* potassium–xenon neutral-atom pair in isolation, lowest electronic state found, spin-unrestricted: scalar-relativistic r²SCAN net number of unpaired spins (0.25 Å apart) 1, net number of unpaired spins (0.3 Å apart) 3, net number of unpaired spins (0.35 Å apart) 1, net number of unpaired spins (0.4 Å apart) 1, net number of unpaired spins (0.45 Å apart) 1, net number of unpaired spins (0.5 Å apart) 1
* indium–tin neutral-atom pair in isolation, lowest electronic state found, spin-unrestricted: scalar-relativistic Hartree-Fock (remark: unlike r2SCAN's) net number of unpaired spins (0.5 Å apart) 3, net number of unpaired spins (0.6 Å apart) 5, net number of unpaired spins (2 Å apart) 3
* titanium–lutetium neutral-atom pair in isolation, lowest electronic state found, spin-unrestricted: scalar-relativistic LDA (remark: unlike r2SCAN's) net number of unpaired spins (1.8 Å apart) 1, net number of unpaired spins (2 Å apart) 1
* lithium–antimony neutral-atom pair in isolation, lowest electronic state found, spin-unrestricted: scalar-relativistic r²SCAN net number of unpaired spins (0.35 Å apart) 0.00, net number of unpaired spins (0.4 Å apart) 0.00, net number of unpaired spins (0.45 Å apart) 0.00, net number of unpaired spins (0.5 Å apart) 0.00, net number of unpaired spins (0.6 Å apart) 0.00, net number of unpaired spins (0.7 Å apart) 0.00
* rhodium–hafnium neutral-atom pair in isolation, lowest electronic state found, spin-unrestricted: scalar-relativistic r²SCAN net number of unpaired spins (1.6 Å apart) 1, net number of unpaired spins (1.8 Å apart) 1, net number of unpaired spins (2 Å apart) 1
* chlorine–tantalum neutral-atom pair in isolation, lowest electronic state found, spin-unrestricted: scalar-relativistic r²SCAN net number of unpaired spins (0.7 Å apart) 2, net number of unpaired spins (0.8 Å apart) 0.00, net number of unpaired spins (0.9 Å apart) 0.00, net number of unpaired spins (1 Å apart) 0.00, net number of unpaired spins (1.1 Å apart) 2, net number of unpaired spins (2 Å apart) 4
* copper–gallium neutral-atom pair in isolation, lowest electronic state found, spin-unrestricted: scalar-relativistic LDA (remark: unlike r2SCAN's) net number of unpaired spins (0.45 Å apart) 0.00, net number of unpaired spins (1.3 Å apart) 0.00
* zinc–yttrium neutral-atom pair in isolation, lowest electronic state found, spin-unrestricted: scalar-relativistic Hartree-Fock (remark: unlike r2SCAN's) net number of unpaired spins (0.25 Å apart) 1
* phosphorus–iron neutral-atom pair in isolation, lowest electronic state found, spin-unrestricted: scalar-relativistic LDA (remark: unlike r2SCAN's) net number of unpaired spins (1.2 Å apart) 1, net number of unpaired spins (1.8 Å apart) 1, net number of unpaired spins (2 Å apart) 3
* an isolated pair of neutral Co and Ba atoms, lowest electronic state found, spin-unrestricted: scalar-relativistic r²SCAN net number of unpaired spins (1.4 Å apart) 1, net number of unpaired spins (1.5 Å apart) 1, net number of unpaired spins (1.6 Å apart) 1, net number of unpaired spins (1.8 Å apart) 1, net number of unpaired spins (2 Å apart) 1
* an isolated pair of neutral Na and Cl atoms, lowest electronic state found, spin-unrestricted: scalar-relativistic MP2 (remark: unlike r2SCAN's) net number of unpaired spins (0.125 Å apart) 2, net number of unpaired spins (0.15 Å apart) 2, net number of unpaired spins (0.2 Å apart) 2, net number of unpaired spins (0.25 Å apart) 2, net number of unpaired spins (0.3 Å apart) 2, net number of unpaired spins (0.45 Å apart) 0.00
* palladium–hafnium neutral-atom pair in isolation, lowest electronic state found, spin-unrestricted: scalar-relativistic r²SCAN net number of unpaired spins (0.35 Å apart) 0.00, net number of unpaired spins (0.45 Å apart) 4, net number of unpaired spins (0.5 Å apart) 4, net number of unpaired spins (0.6 Å apart) 4, net number of unpaired spins (0.7 Å apart) 4, net number of unpaired spins (0.8 Å apart) 2
* technetium–tellurium neutral-atom pair in isolation, lowest electronic state found, spin-unrestricted: scalar-relativistic r²SCAN net number of unpaired spins (0.8 Å apart) 1, net number of unpaired spins (0.9 Å apart) 3, net number of unpaired spins (1 Å apart) 3, net number of unpaired spins (1.1 Å apart) 3, net number of unpaired spins (1.2 Å apart) 3, net number of unpaired spins (1.3 Å apart) 1
* silicon–chromium neutral-atom pair in isolation, lowest electronic state found, spin-unrestricted: scalar-relativistic r²SCAN net number of unpaired spins (0.45 Å apart) 0.00, net number of unpaired spins (0.5 Å apart) 0.00, net number of unpaired spins (0.6 Å apart) 0.00, net number of unpaired spins (0.9 Å apart) 2, net number of unpaired spins (1 Å apart) 2, net number of unpaired spins (1.1 Å apart) 4
* an isolated pair of neutral H and N atoms, lowest electronic state found, spin-unrestricted: scalar-relativistic r²SCAN net number of unpaired spins (0.05 Å apart) 2, net number of unpaired spins (0.07 Å apart) 2, net number of unpaired spins (0.1 Å apart) 2, net number of unpaired spins (0.125 Å apart) 2, net number of unpaired spins (0.15 Å apart) 2, net number of unpaired spins (0.2 Å apart) 2
* oxygen–rhodium neutral-atom pair in isolation, lowest electronic state found, spin-unrestricted: scalar-relativistic LDA (remark: unlike r2SCAN's) net number of unpaired spins (1.1 Å apart) 1
* nitrogen–hafnium neutral-atom pair in isolation, lowest electronic state found, spin-unrestricted: scalar-relativistic PBE0 (remark: unlike r2SCAN's) net number of unpaired spins (0.8 Å apart) 1
* rubidium–lutetium neutral-atom pair in isolation, lowest electronic state found, spin-unrestricted: scalar-relativistic r²SCAN net number of unpaired spins (0.8 Å apart) 0.00, net number of unpaired spins (0.9 Å apart) 0.00, net number of unpaired spins (1 Å apart) 0.00, net number of unpaired spins (1.1 Å apart) 2, net number of unpaired spins (1.6 Å apart) 2, net number of unpaired spins (1.8 Å apart) 2
* sodium–strontium neutral-atom pair in isolation, lowest electronic state found, spin-unrestricted: scalar-relativistic CCSD(T) (remark: unlike r2SCAN's) net number of unpaired spins (0.8 Å apart) 1
* beryllium–gallium neutral-atom pair in isolation, lowest electronic state found, spin-unrestricted: scalar-relativistic r²SCAN net number of unpaired spins (1.4 Å apart) 3, net number of unpaired spins (1.5 Å apart) 3, net number of unpaired spins (1.6 Å apart) 3, net number of unpaired spins (1.8 Å apart) 3
* carbon–tin neutral-atom pair in isolation, lowest electronic state found, spin-unrestricted: scalar-relativistic MP2 (remark: unlike r2SCAN's) net number of unpaired spins (1.6 Å apart) 0.00, net number of unpaired spins (1.8 Å apart) 0.00
* tellurium–lanthanum neutral-atom pair in isolation, lowest electronic state found, spin-unrestricted: scalar-relativistic PBE0 (remark: unlike r2SCAN's) net number of unpaired spins (1.3 Å apart) 1, net number of unpaired spins (1.8 Å apart) 1
* germanium–gold neutral-atom pair in isolation, lowest electronic state found, spin-unrestricted: scalar-relativistic r²SCAN net number of unpaired spins (0.9 Å apart) 1, net number of unpaired spins (1 Å apart) 3, net number of unpaired spins (1.1 Å apart) 3, net number of unpaired spins (1.2 Å apart) 1, net number of unpaired spins (1.3 Å apart) 1, net number of unpaired spins (1.4 Å apart) 1
* silicon–iron neutral-atom pair in isolation, lowest electronic state found, spin-unrestricted: scalar-relativistic MP2 (remark: unlike r2SCAN's) net number of unpaired spins (0.9 Å apart) 0.00, net number of unpaired spins (1.2 Å apart) 0.00, net number of unpaired spins (1.3 Å apart) 0.00, net number of unpaired spins (1.6 Å apart) 0.00, net number of unpaired spins (1.8 Å apart) 0.00, net number of unpaired spins (2 Å apart) 6